DFT results

Calculations on ordered LiHg0.5Zn0.5F4 (C2/m, #12) with r2SCAN yield a plasma frequency ω_p of 1.62 eV, a square root of the mean-square Fermi velocity of 2.20 ×10⁵ m/s, a product of electrical resistivity ρ and carrier mean free path λ of 42.1 ×10⁻¹⁶ Ω m², a minimum plasma frequency of 0.20 eV, a plasma frequency along the direction where it is highest of 2.76 eV and a resistivity scaling figure of merit ρλ for the best axis of 14.6 ×10⁻¹⁶ Ω m².
Calculations on CaPPt (Pmc21, #26) with r2SCAN yield a plasma frequency ω_p of 0.50 eV, a square root of the mean-square Fermi velocity of 1.97 ×10⁵ m/s, a product of electrical resistivity ρ and carrier mean free path λ of 402 ×10⁻¹⁶ Ω m², a minimum plasma frequency of 0.39 eV, a plasma frequency along the direction where it is highest of 0.56 eV and a resistivity scaling figure of merit ρλ for the best axis of 327 ×10⁻¹⁶ Ω m².
Calculations on CuFeGe2Y (I-4m2, #119) with r2SCAN yield a plasma frequency ω_p of 2.67 eV, a square root of the mean-square Fermi velocity of 3.19 ×10⁵ m/s, a product of electrical resistivity ρ and carrier mean free path λ of 23.6 ×10⁻¹⁶ Ω m², a minimum plasma frequency of 2.52 eV, a plasma frequency along the direction where it is highest of 2.95 eV and a resistivity scaling figure of merit ρλ for the best axis of 19.9 ×10⁻¹⁶ Ω m².
With r2SCAN+rVV10, we obtain for CaCoSi (P4/nmm, #129) a plasma frequency ω_p of 3.92 eV, a square root of the mean-square Fermi velocity of 4.90 ×10⁵ m/s, a product of electrical resistivity ρ and carrier mean free path λ of 16.1 ×10⁻¹⁶ Ω m², a minimum plasma frequency of 3.64 eV, a plasma frequency along the direction where it is highest of 4.42 eV and a resistivity scaling figure of merit ρλ for the best axis of 13.4 ×10⁻¹⁶ Ω m².